Calculations on InGaZnO4 (R3m) with Mn on 11.1% of the In sites (1.4×10²¹ cm⁻³) (crystal with Ga and Zn in separate layers, periodic array of neutral dopants, at the undoped r2SCAN lattice, no spin-orbit coupling) with r2SCAN meta-GGA (remark: not checked against measurements) yield an average energy of the spin-minority Mn d-derived level within the conduction band, referenced to the valence-band maximum of 4.11 eV, a lower edge of the minority-spin Mn d resonance in the conduction band relative to the valence band maximum of 3.54 eV, an E_top of the minority-spin Mn d conduction-band level − E_VBM of 5.35 eV, an occupancy of the minority-spin Mn d level in the conduction band of 0.0 % and a fraction of the minority-spin Mn d conduction-band state localized on Mn of 71 %.